Calculated properties

tetragonal ordered PdGe0.5Si0.5 (P4/mmm, tetragonal)
functional: PBE
remark: doubtful: it includes the strain energy of another functional's geometry
formation energy: -0.27 eV/atom

trigonal AlGa3N2P2 (P3m1, trigonal)
functional: PBE
formation energy: -0.29 eV/atom

Ag2SnHfO4 (Cm)
functional: rev-vdW-DF2
formation energy: -1.70 eV/atom

cubic intermetallic Cu2NiAl (F-43m, cubic)
functional: WC
formation energy: -0.28 eV/atom

Bi3SbSe6, two-dimensional crystal
functional: PBE
formation energy: -0.35 eV/atom

Ag3CuBr4 (R-3m)
functional: PBE
formation energy: -0.31 eV/atom

Zn2SeTe (P3m1)
functional: PET-OMat-S (machine-learned potential)
formation energy: -0.56 eV/atom

trigonal cadmium lead telluride (CdPbTe2) (P3m1, trigonal)
functional: MACE-MPA-0 (machine-learned potential)
formation energy: -0.35 eV/atom

trigonal tantalum niobium carbide (TaNbC) (P3m1, trigonal)
functional: PBEsol
formation energy: -0.61 eV/atom

orthorhombic aluminum tin oxide (Al2SnO5) (Cmcm, orthorhombic)
functional: PBE+D3(BJ)
remark: doubtful: it includes the strain energy of another functional's geometry
formation energy: -2.46 eV/atom

BiRuO3 (R3c)
functional: WC
remark: doubtful: it includes the strain energy of another functional's geometry
formation energy: -1.06 eV/atom

Sr2ScS3F (I4mm)
functional: PBE
formation energy: -2.29 eV/atom

orthorhombic lead titanium tin oxide (Pb2TiSnO6) (Amm2, orthorhombic)
functional: TPSS
remark: doubtful: it includes the strain energy of another functional's geometry
formation energy: -1.95 eV/atom

trigonal In3N2P (P3m1, trigonal)
functional: PBEsol
formation energy: 0.04 eV/atom

In3PSb2 (P3m1)
functional: r2SCAN
remark: doubtful: it includes the strain energy of another functional's geometry
formation energy: -0.23 eV/atom

cubic scandium nickel phosphide (ScNiP) (F-43m, cubic)
functional: r2SCAN
formation energy: -1.15 eV/atom

15R-ZnS
functional: PBE+D3(BJ)
remark: doubtful: it includes the strain energy of another functional's geometry
formation energy: -0.88 eV/atom
experiment: ZnS (phase not stated): formation enthalpy -206 kJ/mol (298 K)

HfZrO4 (Pc)
functional: PBE
remark: doubtful: it includes the strain energy of another functional's geometry
formation energy: -3.43 eV/atom

orthorhombic Ti2HfGeO8 (Pmmm, orthorhombic)
functional: revTPSS
remark: doubtful: it includes the strain energy of another functional's geometry
formation energy: -2.75 eV/atom

tetragonal Sc3Si2N3O4 (I-4m2, tetragonal)
functional: SCAN
remark: doubtful: it includes the strain energy of another functional's geometry
formation energy: -2.39 eV/atom

tetragonal copper silver chloride (CuAgCl2) (P4/mmm, tetragonal)
functional: PBE
formation energy: -0.29 eV/atom

cubic intermetallic IrCu (Pm-3m, cubic)
functional: revTPSS
remark: doubtful: it includes the strain energy of another functional's geometry
formation energy: 0.32 eV/atom

rock-salt VN (Fm-3m, cubic)
functional: PBEsol
formation energy: -1.22 eV/atom
experiment: formation enthalpy -1.13 eV/atom (face centred cubic)

NbWO5 (I4mm)
functional: PBE
remark: doubtful: it includes the strain energy of another functional's geometry
formation energy: -2.24 eV/atom

tetragonal Ca2AsH (P4/mmm, tetragonal)
functional: PBE
formation energy: -0.98 eV/atom

monoclinic Pd2Pt2GeSi3 (Pm, monoclinic)
functional: PBEsol
formation energy: -0.65 eV/atom

monoclinic platinum cobalt nickel silicide (PtCoNi2Si8) (Cm, monoclinic)
functional: AM05
remark: doubtful: it includes the strain energy of another functional's geometry
formation energy: -0.52 eV/atom

Sb2Ni4O9 (P21)
functional: PBE+U
formation energy: -1.17 eV/atom

tetragonal lead zirconium sulfide (Pb3Zr2S7) (I4/mmm, tetragonal)
functional: PBE
remark: doubtful: it includes the strain energy of another functional's geometry
formation energy: -0.85 eV/atom

rhombohedral titanium nickel oxide (Ti3NiO6) (R3, rhombohedral)
functional: PBE
formation energy: -2.52 eV/atom

Ga4PAs2Sb (P3m1)
functional: PBEsol
formation energy: -0.24 eV/atom

rutile VO2
functional: PBE
formation energy: -2.37 eV/atom
experiment: formation enthalpy -713 kJ/mol, or -2.46 eV/atom (tetragonal)